DFT results

- As1 Bi1 Ca2 O1 Sr2 (I4mm, tetragonal), +1.5% biaxial strain parallel to (110): PBEsol CBM effective mass 0.19 m0
- Se7 Y2 Zr2 (C2/m, monoclinic): PBEsol CBM effective mass 0.77 m0
- Mo2VReS8 (Imm2), +1.2% biaxial strain in the (010) plane: r2SCAN+rVV10 CBM effective mass 0.75 m0
- H7 N3 O2 Si2 (P-1, triclinic): mBJ CBM effective mass 4.47 m0
- C9H3Cl2NO2S (C2/c, monoclinic), 4.5 GPa: LDA CBM effective mass 4.18 m0
- Cd2 O8 S1 Te1 (P-4m2, tetragonal), 1 GPa: SOGGA (remark: doubtful: the cell may not be fully relaxed) CBM effective mass 0.47 m0
- As1 H1 Sr1 (R3m, rhombohedral), -1.5% biaxial strain parallel to (0001): vdW-DF-cx CBM effective mass 0.33 m0
- As2 O4 Sr3 Te2 (R-3m, rhombohedral): HSE06+D3(BJ) CBM effective mass 0.46 m0
- Al2 Ga6 S3 Se5 (P3m1, trigonal): rev-vdW-DF2 CBM effective mass 0.64 m0
- Ag3 F7 Hf1 (Cm, monoclinic), +2.4% [100] uniaxial strain: PBEsol CBM effective mass 0.64 m0
- 51R-SiC (R3m), +1.2% uniaxial strain along [0001]: r2SCAN (remark: doubtful: the result may have an error that comes from the set-up or the analysis) CBM effective mass 0.57 m0 [experimental value: unstrained SiC (α, P63mc): electron mass = 0.6 m_e (averaged effective mass)]
- ZnAg2Mn2O6 (R-3): PBEsol CBM effective mass 1.85 m0
- Cl12 Ni1 Ta2 (P-1, triclinic), uniaxially strained by -3.6% along [100], zero transverse strain: r2SCAN+rVV10 (remark: doubtful) CBM effective mass 3.64 m0
- Mg2Pb5S5Se2 (R3m): LDA (remark: doubtful: the gap is so narrow that the bands may be inverted) CBM effective mass 0.27 m0
- magnesium metaborate (I4/m, tetragonal): LMBJ CBM effective mass 0.61 m0
- gahnite (zinc aluminate), [001]–[110] shear strain: +3%: MGGAC CBM effective mass 0.38 m0
- Br2 H4 O2 Sr1 (C2/m, monoclinic): PBEsol CBM effective mass 0.44 m0
- As1 Ca1 Zn1 (C2/m, monoclinic): HISS CBM effective mass 0.40 m0
- Ba3 O9 Ti2 Zr1 (Pmm2, orthorhombic), 3 GPa: optB88-vdW CBM effective mass 0.71 m0
- Pb4 Sr1 Te5 (R-3m, rhombohedral): r2SCAN CBM effective mass 0.20 m0
- Cu1 La3 S7 Zr1 (P63, hexagonal): PBEsol CBM effective mass 0.76 m0
- C38H22 (P21/c): LDA (remark: doubtful: the k-points may have missed a band edge, or a crossing of bands) CBM effective mass 3.63 m0
- β-BaHfP2O8: PBEsol CBM effective mass 0.68 m0
- MgIn2SiO6 (R-3): PBEsol CBM effective mass 0.29 m0
- C5H4N2O2 (P21/m, monoclinic), -2% [010] uniaxial strain: r2SCAN+D3(BJ) (remark: doubtful) CBM effective mass 3.01 m0
- Br1 I1 Sn1 (Pnma, orthorhombic): rVV10 (remark: doubtful) CBM effective mass 0.41 m0
- Ti2Si5C7 (R3m), -2.25% biaxial strain in the (0001) plane, other dimensions held: PBEsol CBM effective mass 0.54 m0
- ordered W0.5Mo0.5O3, freestanding sheet: r2SCAN CBM effective mass 0.53 m0
- gallium vanadate (P1, triclinic): SOGGA (remark: doubtful) CBM effective mass 5.65 m0
- ordered GaSe0.75S0.25 (Cm, monoclinic), [010]–[100] shear strain: +2.25%: SCAN CBM effective mass 0.17 m0
- Cd4 Mg3 Se7 (R3m, rhombohedral): LDA CBM effective mass 0.09 m0
- C6H2B2Cl2S4 (P-1, triclinic), 2 GPa: HSE06+D3 (remark: doubtful: two programs disagree under rVV10) CBM effective mass 1.30 m0